Simulation summary

CaF2-type NiSi<sub>2</sub> by LDA => near-Fermi-level density of states (DOS, window half-width ≈ 0.2 eV) 0.292 states/eV per atom, ⟨v<sub>F</sub>⟩ 6.620 10⁵ m/s